We ran rigid-ion Morse (force field) on Ba2TiSnO6 [P4/mmm] (P4/mmm configuration, 67% heteroatomic pairs) and found that its energy relative to the ordered Fm-3m structure is 2.900 meV/atom.
When ordered Ni3Si0.5Ge0.5 [P4/mmm] (P4/mmm configuration, 33% heteroatomic pairs) is calculated with RPA@r2SCAN, the energy relative to the ordered Fm-3m structure is -14.87 meV/atom.
When Ba2RuFeO6 [P4/mmm] (P4/mmm configuration, 67% heteroatomic pairs) is calculated with SOGGA (remark: doubtful: it includes the strain energy of another functional's geometry), the energy relative to the ordered Fm-3m structure is 8.446 meV/atom.
When Ba2TlSbO6 [P4/mmm] (P4/mmm configuration, 67% heteroatomic pairs) is calculated with SCAN (remark: doubtful: it includes the strain energy of another functional's geometry), the energy relative to the ordered Fm-3m structure is 12.80 meV/atom.
When Pb2AlTaO6 [P4/mmm] (P4/mmm configuration, 67% heteroatomic pairs) is calculated with RPA@r2SCAN, the energy relative to the ordered Fm-3m structure is 40.98 meV/atom.
We ran LDA on TaTiW2 [P4/mmm] (remark: doubtful: it includes the strain energy of another functional's geometry) and found that its energy relative to the ordered Fm-3m structure is 17.04 meV/atom.
We ran mBEEF on Ca6SnSiO2 [P4/mmm] (P4/mmm configuration, 33% heteroatomic pairs) and found that its energy relative to the ordered Fm-3m structure is -5.316 meV/atom.
We ran HSE06 on HfScIr2 [Pm-3m] (remark: doubtful: it includes the strain energy of another functional's geometry) and found that its energy relative to the ordered Fm-3m structure is 4.243 meV/atom.
When Ba2LuWO6 [P4/mmm] (P4/mmm order with 33% unlike pairs) is calculated with SevenNet-0 (machine-learned potential), the energy relative to the ordered Fm-3m structure is 71.49 meV/atom.
We ran LDA on Ir2ZnAl [P4/mmm] (remark: doubtful: it includes the strain energy of another functional's geometry) and found that its energy relative to the ordered Fm-3m structure is 13.07 meV/atom.
When Ir2HgGa [P42/mmc] is calculated with r2SCAN (remark: doubtful: two programs disagree under PBEsol), the energy relative to the ordered Fm-3m structure is -73.69 meV/atom.
When MgZrNi2 [P42/mmc] is calculated with vdW-DF2 (remark: doubtful: it includes the strain energy of another functional's geometry), the energy relative to the ordered Fm-3m structure is 59.52 meV/atom.